DFT results

compound  system  method  shortest Si–Rh bond length between adsorbate and surface [Å]  shortest H–Rh bond length between adsorbate and surface [Å]  longest Si-H bond length in the adsorbate [Å]
SiH3 adsorbate on Rh(111) predosed with 1.3 hfac per square nanometre  1.57 nm² cell, hfac: hexafluoroacetylacetonate  rev-vdW-DF2  2.28  1.61  1.90